Calculated properties

YbFeOSe in #186
functional: DFT-HSE06
computed direct band gap: 1.51 eV

NH$_{4}$Li$_{2}$Be$_{2}$F$_{7}$ in #62
functional: r2SCAN shifted to the HSE06 gap
absorption threshold for vertical transitions at α = 1 μm⁻¹: 9.81 eV
computed offset of the absorption onset above the band gap: 0.20 eV
absorption threshold for vertical transitions at α = 10 μm⁻¹: 10.36 eV
direct absorption coefficient at 589 nm: 0.00 per μm
ideal PCE at 0.5 μm absorber thickness (direct transitions only): 0.0 %

Sc$_{6}$PS$_{5}$ in #12
functional: DFT-r2SCAN
density of states at the Fermi level: 0.44 per eV per atom

Cu$_{2}$Au$_{2}$Sn in #127
functional: DFT-r2SCAN
R at λ = 450 nm: 63 %
R at λ = 550 nm: 70 %
R at λ = 633 nm: 73 %
R at λ = 650 nm: 74 %